Computed values

At the HSE12s level, Zn incorporated on the Ni sublattice in Ni4Si (space group I4/m, No. 87) (6.25% Zn) shows a density of states within about 0.4 eV of the Fermi level of 0.507 states/eV per atom.
According to r²SCAN-L, a neutral vacant Si site in Ni3Si2Y (space group P63/mmc, No. 194) (36-atom cell, from the pure elements) (remark: doubtful: it includes the strain energy of another functional's geometry) has a formation energy of 2.53 eV.
According to r2SCAN meta-GGA, As incorporated on the S sublattice (site 2 of 2) in Ag3RbS2 (space group C2/m, No. 12) (1 in 12) has a calculated widest gap near the Fermi level of 0.417 eV and a calculated gap between filled and empty levels of 0.000 eV.
At the HSE06 hybrid DFT level, a (010) thin film of dicopper tin trisulfide (about 11 Å thick (on the ordered crystal's own axes), with O for the outermost S) shows a calculated band gap of 0.38 eV.